Cmce Ga(100) on F-43m BP(110)
functional: r2SCAN+rVV10 with HSE06 band edges
remark: this method failed a lab check: a barrier's change between two metals on one substrate
n-type barrier height: 1.42 eV
p-type barrier height: 0.53 eV

TiSi(010)/Si(110) interface with La substituted for Ti, 1.59×10¹⁴/cm²
functional: HSE06
remark: a lone dopant may differ; an idealized interface; the same calculation in r2SCAN failed its lab check
electron Schottky barrier height: 0.24 eV
hole Schottky barrier height: 0.91 eV

interface between HfN and BP (001)
functional: r2SCAN with HSE06 band edges
remark: this method failed a lab check: a barrier's change between two contacts on one III–V crystal; this method failed a lab check: a barrier's change between two nitrides or other such compounds on Si or Ge
n-type barrier height: 1.25 eV
p-type barrier height: 0.70 eV

interface between ErSi and AlN (0001)
functional: r2SCAN with HSE06 band edges
remark: this method failed its lab check; 4f levels left out
n-type barrier height: 2.06 eV
p-type barrier height: 3.54 eV

monolayer GeS on Mo(110)
functional: r2SCAN+rVV10 with HSE06 band edges
remark: the sheet didn't stay whole; this method failed a lab check: a barrier's change between two contacts, against spectra
n-type barrier height: 1.034 eV
p-type barrier height: 1.366 eV

interface between Ir and F-terminated diamond (110)
functional: r2SCAN with HSE06 band edges
remark: this method failed its lab check
n-type barrier height: 1.96 eV
p-type barrier height: 3.33 eV

a-Hf2In2O7/GaN insulator-semiconductor interface
functional: r2SCAN with hybrid band edges
remark: a learned potential made the glass; this method failed a lab check: barrier for electrons
CBM of Hf2In2O7 relative to GaN: -0.041 eV

cubic GaN (110) contacted by tetragonal Zr3Te (110)
functional: r2SCAN+rVV10 with HSE06 band edges
remark: this method failed a lab check: a barrier's change between two metals on one substrate
n-type barrier height: 0.58 eV
p-type barrier height: 2.42 eV